| formula | symmetry | system | method | remark | result |
|---|---|---|---|---|---|
| 4H-SiC | P63mc | Cl on C's site next to vanadium (V, which isn't a vacancy) on Si's site, 4H polytype, charge +1, spin 3/2, on the quasi-cubic site of C and the quasi-cubic site of Si, about Cs symmetry, nucleus: Si with 4 C at 1.88 to 1.90 Å, 5.62 Å from the atom with the most spin | HSE06 | - | spin density integrated over the atom's Voronoi cell 0.019 electrons; s-projected spin magnetization within the atom's PAW sphere 0.009 electrons; atomic p spin population ρp (PAW sphere) 0.007 electrons |
| monoclinic ZrO₂ | P2₁/c | complex of Zr-site Mg and O-site C, charge 0, spin 1, on the O site with 3 Zr at a mean 2.09 Å, about C1 symmetry, nucleus: Zr with 6 O at 2.04 to 2.32 Å and 1 C at 2.52 Å, 2.52 Å from the atom with the most spin | HSE06 | - | spin density integrated over the atom's Voronoi cell 0.095 electrons; s-projected spin magnetization within the atom's PAW sphere 0.015 electrons; atomic p spin population ρp (PAW sphere) 0.005 electrons; atomic d spin population ρd (PAW sphere) 0.052 electrons; atomic f spin population ρf (PAW sphere) 0.001 electrons |
| monoclinic HfO₂ | P2₁/c | complex of Hf-site Sc and Hf-site Lu, charge -1, spin 1/2, about C1 symmetry, nucleus: Sc with 7 O at 2.06 to 2.25 Å, part of the defect, 2.1 Å from the atom with the most spin | DD-PBE0 on HSE06 geometries | this charge is never the stable one | spin density integrated over the atom's Voronoi cell -0.013 electrons |
| ordered Hf₀.₅Zr₀.₅O₂ | Pc | Hf-site Mn, polar orthorhombic phase, Hf and Zr in alternate (001) planes, charge -2, spin 5/2, about C1 symmetry, nucleus: Hf with 7 O at 2.05 to 2.28 Å, 3.69 Å from the atom with the most spin | HSE06 | - | spin density integrated over the atom's Voronoi cell 0.005 electrons; atomic d spin population ρd (PAW sphere) 0.005 electrons |